Q: What does RPBE ΔSCF on r2SCAN+rVV10 geometries give for a C atom (in C14H17Ru; bonded to 2 H and C, and to 2 Ru of the surface) of the adsorbed product of the step Ru(EtCp)2 → C14H17Ru* + H* (Ru(EtCp)2 dissociates at a C-H bond of an ethyl's CH3) on Ru(0001) with a quarter monolayer of atomic oxygen adsorbed at hcp hollows in a (2×2) arrangement (adsorbate coverage of 0.99 per nm²) (remark: its lab check passed, but had no case like this; the product may have lower forms)?
A: The binding energy of the C 1s photoemission line (zero at the Fermi level, calibrated using one measured line) is 283.58 eV.